First-principles data

polar o-Hf₀.₅Zr₀.₅O₂ with 6.25% of the cations replaced by Ti, film orientation (001), biaxial strain -1%, one Hf₁₅Zr₁₅Ti₂O₆₄ SQS, switching path: uniform, polar ↔ spacer layer swap by HSE06 on r2SCAN+rVV10 geometries → calculated VBM–CBM gap (at the transition state) 4.83 eV
non-polar orthorhombic (Pbcn) HfO2 with Al on 12.5% of the cation sites and compensating vacancies on 3.12% of the O sites, with the dopants filling adjacent cation planes in turn, normal to the polar phase's b axis, stress-free, Hf28Al4O62 cell by HSE06 on r2SCAN+rVV10 geometries (remark: not checked against measurements) → calculated VBM–CBM gap (counting any defect levels) 5.74 eV
layered hexagonal (held flat) AlN with Ge on 12.5% of the cation sites and compensating vacancies on 4.17% of the cation sites, stress-free, one quasi-random Al40Ge6N48 cell by r²SCAN (remark: the same calculation in HSE06 missed its lab check) → calculated VBM–CBM gap (counting any defect levels) 2.99 eV
tetragonal HfO₂:Sn (P42/nmc, Sn at 37.5% of cations), 0 GPa, Hf₂₀Sn₁₂O₆₄ quasirandom supercell, single configuration by HSE06 (remark: not checked against measurements; the tetragonal cell is distorted, and is tetragonal only on average) → calculated VBM–CBM gap (counting any defect levels) 4.69 eV
manganese-doped ZrO₂, antipolar orthorhombic phase (Pbca), 3.12% of cation sites doped, 1.56% of oxygen sites vacant as compensation, 0 GPa, Zr₃₁MnO₆₃ quasirandom supercell, single configuration by HSE06 on r2SCAN+rVV10 geometries (remark: not checked against measurements) → calculated VBM–CBM gap (counting any defect levels) 3.74 eV
monoclinic (P21/c) Hf0.5Zr0.5O2 with Ga on 12.5% of the cation sites and compensating vacancies on 3.12% of the O sites, clamped to the polar phase's (111) plane at -2% biaxial strain, in its own lowest orientation, one quasi-random Hf14Zr14Ga4O62 cell by LDA (remark: not checked against measurements; the monoclinic phase is strongly distorted) → calculated VBM–CBM gap (counting any defect levels) 3.65 eV
Mg+Zr co-substituted rocksalt AlN (cation-site fractions: 8.33% Mg, 8.33% Zr), 0 GPa, Al₄₀Mg₄Zr₄N₄₈ quasirandom supercell, single configuration by HSE06 on r2SCAN+rVV10 geometries (remark: this method missed its lab check) → calculated VBM–CBM gap (counting any defect levels) 3.04 eV
rhombohedral-stacked WS₂ bilayer in the AbA BcB configuration, biaxial strain of +2%, stacking sequence read from the bottom up, capital letters denote anions by HSE06 on r2SCAN+rVV10 geometries (remark: not checked against measurements) → calculated VBM–CBM gap 1.38 eV
monoclinic P21/c ZrO₂ doped with 12.5% Ce on the cation sites, on a (111) polar-phase template at +2% epitaxial strain, in its own energetically favored orientation, one Zr₂₈Ce₄O₆₄ quasirandom configuration by r2SCAN+rVV10 (remark: not checked against measurements) → calculated VBM–CBM gap (counting any defect levels) 2.51 eV
layered hexagonal (held flat) AlN with Ge on 6.25% of the cation sites and compensating vacancies on 2.08% of the cation sites, stress-free, one quasi-random Al44Ge3N48 cell by r²SCAN (remark: the same calculation in HSE06 missed its lab check) → calculated VBM–CBM gap (counting any defect levels) 3.42 eV
the 180° domain wall on (10-10) in wurtzite InN, the zigzag inversion boundary IDB*, at -2% biaxial strain across the polar axis by HSE06 on r2SCAN+rVV10 geometries (remark: not checked against measurements; small changes of the gap are unreliable) → calculated VBM–CBM gap (of a single domain, on the supercell's k-mesh) 0.71 eV, calculated VBM–CBM gap (with the walls, on the supercell's k-mesh) 0.77 eV, VBM energy measured from the VBM of a single domain 0.00 eV, CBM relative to the single-domain CBM 0.05 eV
titanium-doped, cation-deficient Al₀.₆₇Sc₀.₃₃N, hexagonal BN-like polymorph with planarity enforced, 12.5% dopant and 4.17% compensating vacancies on cation sites, 0 GPa, Al₂₄Sc₁₆Ti₆N₄₈ quasirandom supercell, single configuration by LDA (remark: the same calculation in HSE06 missed its lab check) → calculated VBM–CBM gap (counting any defect levels) 1.06 eV
lutetium-doped wurtzite Ga₀.₇₅Sc₀.₂₅N (4.17% of cation sites), stress-free, single Ga₃₄Sc₁₂Lu₂N₄₈ special quasirandom structure, lowest-barrier path found without constraints for polarization reversal in 48 formula units by HSE06 on r2SCAN+rVV10 geometries → calculated VBM–CBM gap (at the transition state) 3.27 eV
polar orthorhombic Hf₀.₅Zr₀.₅O₂ doped with 6.25% Sc (cation-site basis) with both compensating (1.56%) and uncompensated (1.56%) vacancies on the O sites, 0 GPa, Hf₁₅Zr₁₅Sc₂O₆₂ quasirandom supercell, single configuration by HSE06 on r2SCAN+rVV10 geometries (remark: not checked against measurements) → calculated VBM–CBM gap (counting any defect levels) 2.15 eV
180° domain wall on the (100) plane of Pca2_1 ZrO₂, with the tetragonal pattern reversed and the polar layers in register, strained across the polar axis by 0% along a and -1.5% along b by r2SCAN+rVV10 (remark: not checked against measurements) → calculated VBM–CBM gap (of a single domain, on the supercell's k-mesh) 4.37 eV, calculated VBM–CBM gap (with the walls, on the supercell's k-mesh) 4.17 eV, VBM energy measured from the VBM of a single domain 0.13 eV, CBM relative to the single-domain CBM -0.06 eV
O-deficient, Y-doped monoclinic ZrO₂ (P21/c), 6.25% of cation sites holding Y and 1.56% of O sites empty for charge neutrality, 0 GPa, Zr₃₀Y₂O₆₃ quasirandom supercell, single configuration by LDA (remark: not checked against measurements) → calculated VBM–CBM gap (counting any defect levels) 3.54 eV
ytterbium-doped wurtzite AlN (16.7% of cation sites), stress-free, single Al₄₀Yb₈N₄₈ special quasirandom structure, lowest-barrier path found without constraints for polarization reversal in 48 formula units by HSE06 on r2SCAN+rVV10 geometries (remark: 4f levels left out) → calculated VBM–CBM gap (at the transition state) 4.28 eV
monoclinic (P21/c) Hf0.5Zr0.5O2 with Ba on 3.12% of the cation sites and compensating vacancies on 1.56% of the O sites, clamped to the polar phase's (001) plane at -1% biaxial strain, in its own lowest orientation, one quasi-random Zr16Hf15BaO63 cell by LDA (remark: not checked against measurements) → calculated VBM–CBM gap (counting any defect levels) 3.73 eV
perovskite phase of BaZrO₃, (001) layer biaxially strained by -3%, I4/mcm space group by HSE06 on r2SCAN+rVV10 geometries (remark: not checked against measurements) → calculated VBM–CBM gap 4.89 eV
polar o-ZrO₂ co-doped on the cation sublattice with In (12.5%) and Ta (12.5%), 0 GPa, Zr₂₄In₄Ta₄O₆₄ quasirandom supercell, single configuration by LDA (remark: not checked against measurements) → calculated VBM–CBM gap (counting any defect levels) 3.56 eV
polar o-Hf₀.₅Zr₀.₅O₂ with 6.25% of the cations replaced by Si, on a (111) polar-phase template at -2% epitaxial strain, in its own energetically favored orientation, one Hf₁₅Zr₁₅Si₂O₆₄ quasirandom configuration by HSE06 on r2SCAN+rVV10 geometries (remark: not checked against measurements) → calculated VBM–CBM gap (counting any defect levels) 5.72 eV
halite-structured Al₀.₆₇Sc₀.₃₃N with a cation-site Be occupancy of 18.8% and compensating nitrogen vacancies making up 6.25% of the N sublattice, 0 GPa, Al₂₃Sc₁₆Be₉N₄₅ quasirandom supercell, single configuration by HSE06 on r2SCAN+rVV10 geometries (remark: this method missed its lab check) → calculated VBM–CBM gap (counting any defect levels) 2.41 eV
vacancy-compensated Ga-doped Pca2₁ Hf₀.₅Zr₀.₅O₂, Ga on 6.25% of cation sites and vacancies on 1.56% of O sites, (001) epitaxial film, biaxial strain of -2%, alloy modelled by one Hf₁₅Zr₁₅Ga₂O₆₃ SQS, spatially uniform switching by oxygen transit through the metal planes, via Pbcm by HSE06 on r2SCAN+rVV10 geometries → calculated VBM–CBM gap (at the transition state) 4.93 eV
tetragonal (P42/nmc) HfO2 with Al on 12.5% of the cation sites, Ce on 6.25% of the cation sites and compensating vacancies on 3.12% of the O sites, stress-free, one quasi-random Hf26Al4Ce2O62 cell by HSE06 on r2SCAN+rVV10 geometries (remark: not checked against measurements; the tetragonal cell is distorted, and is tetragonal only on average) → calculated VBM–CBM gap (counting any defect levels) 3.75 eV
TiO₂ anatase, (100) thin film, -0.5% in-plane biaxial strain, Imma symmetry by HSE06 on r2SCAN+rVV10 geometries (remark: not checked against measurements) → calculated VBM–CBM gap 3.68 eV
monoclinic (P21/c) ZrO2 with Lu on 12.5% of the cation sites and Ta on 12.5% of the cation sites, stress-free, one quasi-random Zr24Lu4Ta4O64 cell by HSE06 on r2SCAN+rVV10 geometries (remark: not checked against measurements) → calculated VBM–CBM gap (counting any defect levels) 4.94 eV
polar o-Hf₀.₅Zr₀.₅O₂ co-doped on the cation sublattice with Gd (12.5%) and Nb (12.5%), 0 GPa, Hf₁₂Zr₁₂Gd₄Nb₄O₆₄ quasirandom supercell, single configuration by HSE06 on r2SCAN+rVV10 geometries (remark: not checked against measurements; 4f levels left out) → calculated VBM–CBM gap (counting any defect levels) 4.55 eV
perovskite SrZrO3, (001) film at -1% biaxial strain, space group P21/m by PBEsol (remark: not checked against measurements) → calculated VBM–CBM gap 3.78 eV
t-ZrO₂:La (P42/nmc) with 6.25% La on the cation sublattice and 1.56% charge-compensating V_O on the O sublattice, on a (111) polar-phase template at +1% epitaxial strain, in its own energetically favored orientation, one Zr₃₀La₂O₆₃ quasirandom configuration by r²SCAN (remark: not checked against measurements; the tetragonal cell is distorted, and is tetragonal only on average) → calculated VBM–CBM gap (counting any defect levels) 4.40 eV
non-polar orthorhombic (Pbcn) HfO2 with Y on 12.5% of the cation sites and Nb on 12.5% of the cation sites, stress-free, one quasi-random Hf24Y4Nb4O64 cell by r²SCAN (remark: not checked against measurements) → calculated VBM–CBM gap (counting any defect levels) 4.06 eV
polar o-phase HfO₂ with Zr replacing 50% of the cations plane by plane, in adjacent cation planes normal to its b axis, σ = 0, Hf₁₆Zr₁₆O₆₄ cell, uniform +P → tetragonal → −P switching by HSE06 on r2SCAN+rVV10 geometries → calculated VBM–CBM gap (at the transition state) 6.03 eV
rhombohedral-stacked WSe₂ bilayer in the AbA BcB configuration, under 2 GPa of vertical compressive stress, atomic planes lettered upward, capitals mark anions by r2SCAN+rVV10 (remark: not checked against measurements) → calculated VBM–CBM gap 1.37 eV